Computed values

crystal & theory & remark & exchange barrier for interlayer transport down the step, measured from the upper-edge site [eV] & saddle-point energy for step descent by exchange relative to the terrace-diffusion saddle point [eV] \\
\hline
isolated Ti adatom at the B-type step (triangular microfacet) on Pd(111) & RPBE & the same calculation in r2SCAN+rVV10 missed its lab check on barriers; the adatom is metastable, as it's lower once it enters or rearranges the surface; the saddle is unconfirmed; the slab's magnetism may be an artefact & 0.080 & 0.006 \\